{"compound": "cubic InP", "space_group": "No. 216", "system": "complex formed by a substitutional Mg impurity at the In site and a substitutional N impurity at the P site, charge -1, C3v symmetry, local vibrational mode: the 4th highest of 4, 2-fold degenerate, in a phonon gap", "method": "r²SCAN", "remark": "its lab check passed, but had no case like this", "harmonic wavenumber [cm-1]": 209, "harmonic wavenumber (²⁶Mg in place of ²⁴Mg at the defect's Mg) [cm-1]": 205}
{"compound": "bare Ir(111)", "system": "band of the Ir-C stretch of CH3 bonded to Ir (one mode per cell) at the reacting site after the step Pt(MeCp)Me3 → Pt(MeCp)Me2* + Me*, 1.0 nm² cell", "method": "rev-vdW-DF2", "remark": "such values missed their lab check in r2SCAN+rVV10; other bonds also changed, which the equation doesn't show; the product may have lower forms", "harmonic wavenumber [cm-1]": 495}
{"compound": "β-Si3N4(0001) with 6.0 NH2 and 6.0 NH per nm²", "system": "band of the N-H stretch of weakly hydrogen-bonded NH bonded to two Si (one mode per cell) at the reacting site after the step N-H* + SiHCl3 → N-SiHCl2* + HCl, 1.5 nm² cell", "method": "r²SCAN+rVV10", "remark": "such values missed their lab check in r2SCAN+rVV10; the product may have lower forms", "harmonic wavenumber [cm-1]": 3477, "harmonic wavenumber with D in place of H [cm-1]": 2539}
{"compound": "(101)-oriented alpha-cristobalite SiO2 with 4.9 Q3 Si-OH surface sites per nm²", "system": "band of the antisymmetric Si-Cl stretch of Cl bonded to Si (2 modes per cell) at the reacting site after the step O-SiMe3* + SiCl4 → O-SiCl3* + SiMe3Cl (earlier: SiMe3(NMe2) binds at O-H and loses NMe2 as HNMe2), 1.6 nm² surface cell", "method": "HSE06-D3(BJ)", "remark": "such values missed their lab check in r2SCAN+rVV10; the product may have lower forms", "harmonic wavenumber (intensity-weighted mean) [cm-1]": 616}
{"compound": "bare Ru(0001)", "system": "band of the up-and-down vibration of H bonded to three Ru (the lower in wavenumber of 2 such; one mode per cell) at the reacting site after the step SiH2* → SiH* + H* (earlier: SiH4 dissociates at its bond to H, then the fragment gives H to the face), 1.0 nm² cell", "method": "r²SCAN+rVV10", "remark": "such values missed their lab check in r2SCAN+rVV10; one H had left the Si atom beforehand, which the equation doesn't show; the product may have lower forms", "harmonic wavenumber [cm-1]": 1155, "harmonic wavenumber with D in place of H [cm-1]": 817}
{"compound": "otherwise H-terminated Si(110)", "system": "band of the scissor of PH2 bonded to Ge (one mode per cell) at the reacting site after the step PH3(g) → PH2* + H* (at two bonded surface atoms (bare Ge and bare Ge)), 1.3 nm² surface cell", "method": "r²SCAN+rVV10", "remark": "the product may have lower forms", "harmonic wavenumber [cm-1]": 1081, "harmonic wavenumber with D in place of H [cm-1]": 775}
{"compound": "bare Mo(110)", "system": "band of the skeletal bend at CH bonded to two C and two Mo (one mode per cell) at the reacting site after the step Pt(MeCp)Me3 → Pt(MeCp)Me2* + Me*, 1.1 nm² cell", "method": "r²SCAN+rVV10", "remark": "such values missed their lab check in r2SCAN+rVV10; other bonds also changed, which the equation doesn't show; the product may have lower forms", "harmonic wavenumber [cm-1]": 636}
{"compound": "A-La2O3", "system": "complex formed by a substitutional Hf impurity at the La site and a substitutional N impurity at the O site, charge 0, at a 4-fold site of O, C3v symmetry, local vibrational mode: the highest of 3, mainly a stretch of Hf-N", "method": "r²SCAN", "remark": "its lab check passed, but had no case like this", "harmonic wavenumber [cm-1]": 754, "harmonic wavenumber (¹⁵N in place of ¹⁴N at the defect's N) [cm-1]": 737}
{"compound": "hydroxylated m-HfO2(-111) surface (OH coverage: 2.3 nm⁻² terminal, 2.3 nm⁻² bridging)", "system": "band of the Hf-O stretch of O bonded to Hf and Mo (mixed with the Hf-O stretch of OH bonded to three Hf; the lower in wavenumber of 2 such; one mode per cell) at the reacting site after the step O-H* + O-MoO2Cl* → (O)2MoO2* + HCl (earlier: MoO2Cl2 binds at O-H and loses Cl as HCl), 1.3 nm² surface cell", "method": "rev-vdW-DF2", "remark": "such values missed their lab check in r2SCAN+rVV10; other bonds also changed, which the equation doesn't show; the product may have lower forms; less sure, as it couples to atoms that were held", "harmonic wavenumber [cm-1]": 436}
{"compound": "C", "space_group": "No. 227", "system": "complex formed by a C self-interstitial and H in an interstitial position, charge 0, Cs symmetry, local vibrational mode: the highest of 7, mainly a stretch of C-H", "method": "r²SCAN", "harmonic wavenumber [cm-1]": 3793, "harmonic wavenumber (D in place of the defect's H) [cm-1]": 2768, "harmonic wavenumber (¹³C in place of ¹²C at the defect's C) [cm-1]": 3784}
{"compound": "α-Ge", "system": "complex formed by substitutional C and substitutional N, at the measured lattice, charge -3, C1 symmetry, local vibrational mode: the highest of 5, mainly a stretch of C-N", "method": "RPBE", "harmonic wavenumber (64-site cell, one k-point) [cm-1]": 1621}
{"compound": "amorphous InGaZnO4 with 6.9 OH/nm²", "system": "band of the umbrella of CH3 bonded to C (mixed with the wag of CH2 bonded to C and N; 2 modes per cell) at the reacting site before the step O-H* + O-SiH2(NEt2)* → (O)2SiH2* + HNEt2 (earlier: SiH2(NEt2)2 binds at O-H and loses NEt2 as HNEt2), 1.2 nm² surface cell", "method": "GGA-PBEsol", "remark": "such values missed their lab check in r2SCAN+rVV10; one small patch, and a learned potential made the glass", "harmonic wavenumber (intensity-weighted mean) [cm-1]": 1335}
{"compound": "wurtzite GaN", "system": "substitutional Na impurity at the Ga site, charge -1, Cs but nearly C3v symmetry, local vibrational mode: the 8th highest of 8, mostly of atoms other than the defect's Na, in a phonon gap", "method": "r²SCAN", "remark": "its lab check passed, but had no case like this; a nearby empty level may soften the modes too much", "harmonic wavenumber [cm-1]": 470, "harmonic wavenumber (¹⁵N in place of ¹⁴N at an N 2.22 Å from the defect's Na) [cm-1]": 458}
{"compound": "Si0.5Ge0.5(100), with OH on each dimer's Si and H on its Ge, on alternate sides of the row", "system": "band of the Mo-O stretch of O bonded to Mo and Si (mixed with the Si-O stretch of O bonded to Mo and Si; one mode per cell) at the reacting site after the step O-H* + MoO2Cl2 → O-MoO2Cl* + HCl, 1.2 nm² cell", "method": "GGA-PBEsol", "remark": "one random arrangement of the alloy; the product may have lower forms", "harmonic wavenumber [cm-1]": 863}
{"compound": "zircon (ZrSiO4)", "system": "H in an interstitial position, charge -1, C2h symmetry, local vibrational mode: the 2nd highest of 2, a bend or wag of H across its bonds to Si and Si", "method": "HSE06 at r²SCAN's lattice", "harmonic wavenumber [cm-1]": 1430}
{"compound": "adsorbate-free Rh(111)", "system": "band of the wag of CH2 bonded to C and Rh (mixed with the rock of CH3 bonded to C; one mode per cell) at the reacting site after the step ZnEt2 → ZnEt* + Et*, 1.0 nm² surface cell", "method": "GGA-PBEsol", "remark": "such values missed their lab check in r2SCAN+rVV10; the product may have lower forms", "harmonic wavenumber [cm-1]": 1037}
{"compound": "bare α-Al2O3(0001)", "system": "gain peak (mostly the symmetric C-H stretch of CH3 bonded to Si) in the infrared difference spectrum (after less before, reacting groups only, field normal to the surface, 20 cm-1 line width) of the step SiMe3Cl → SiMe3* + Cl*, 1.4 nm² cell", "method": "r²SCAN+rVV10", "remark": "such values missed their lab check in r2SCAN+rVV10; other bonds also changed, which the equation doesn't show; the product may have lower forms", "harmonic wavenumber [cm-1]": 3022}
{"compound": "cubic Y2O3", "space_group": "Ia-3", "system": "F on O's site next to interstitial H, charge 0, C1 symmetry, local vibrational mode: the 3rd highest of 3", "method": "HSE06 at r²SCAN's lattice", "harmonic wavenumber (80-site cell, one k-point) [cm-1]": 972}
{"compound": "hydroxylated monoclinic ZrO2(-111) slab carrying 4.5 bridging OH groups per square nanometer", "system": "band of the O-H stretch of OH bonded to Hf and two Zr (one mode per cell) at the reacting site before the step O-HfCl3* + H2O → O-HfCl2(OH)* + HCl (earlier: HfCl4 binds at O-H and loses Cl as HCl), 1.3 nm² surface cell", "method": "rev-vdW-DF2", "remark": "such values missed their lab check in r2SCAN+rVV10", "harmonic wavenumber [cm-1]": 3596}
{"compound": "sphalerite (ZnS)", "system": "complex formed by a S vacancy and H in an interstitial position, charge -1, C2v symmetry, local vibrational mode: the 2nd highest of 3, a bend or wag of H across its bonds to Zn and Zn", "method": "RPBE at r²SCAN's lattice", "remark": "the cell may be too small", "harmonic wavenumber (64-site cell, one k-point) [cm-1]": 543}